We ran r2SCAN+rVV10 on antipolar orthorhombic (Pbca) ZrO2 with Mg on 3.12% of the cation sites and compensating vacancies on 1.56% of the O sites (clamped to the polar phase's (111) plane at 0% biaxial strain, in its own lowest orientation, one quasi-random Zr31MgO63 cell) (remark: not checked against measurements) and found that its relative energy with respect to the ferroelectric Pca2_1 film is -9.3 meV per formula unit.

When vacancy-compensated Sc-doped Pca2₁ ZrO2, Sc on 6.25% of cation sites and vacancies on 1.56% of O sites (clamped to the polar phase's (001) plane at -1% biaxial strain, in its own lowest orientation, one quasi-random Zr30Sc2O63 cell) is calculated with r2SCAN+rVV10 (remark: not checked against measurements), the relative energy with respect to the ferroelectric Pca2_1 film is 0.0 meV per formula unit.